First-principles data

We ran r2SCAN meta-GGA on Ti2N2O [I4/mmm] (remark: doubtful) and found that its conduction-band effective mass is 0.31 mₑ.
When O5 Sn2 Zn1 [No. 63] is calculated with GGA-PBEsol, the conduction-band effective mass is 0.21 mₑ.
We ran PBE+D3(BJ) on Ga2 Se1 Te1 [No. 156] and found that its conduction-band effective mass is 0.08 mₑ.
We ran r2SCAN meta-GGA on Sc2AlN3 [Immm] and found that its conduction-band effective mass is 0.34 mₑ.
When Li3AlH6 [R-3] (+3% uniaxial strain along [0001]) is calculated with AM05, the conduction-band effective mass is 0.61 mₑ.
We ran GGA-PBE on Hf3Zr2S10 [C2/m] (remark: doubtful) and found that its conduction-band effective mass is 0.58 mₑ.
When La4 O12 Zr3 [No. 148] (+1% biaxial strain in the (0001) plane) is calculated with GGA-PBEsol, the conduction-band effective mass is 1.68 mₑ.
When Li2 Nb1 O6 Sb1 [No. 146] is calculated with DFT-LDA, the conduction-band effective mass is 0.81 mₑ.